Computed values

When Nb2MnCo3 (P6_3/mmc, No. 194) is calculated with DFT (PBEsol), the density of states N(E) averaged over approximately EF ± 0.4 eV is 1.300 states/eV per atom, the DOS spin polarization near EF is 4.27 % and the max. atomic spin moment ms is 1.003 μB.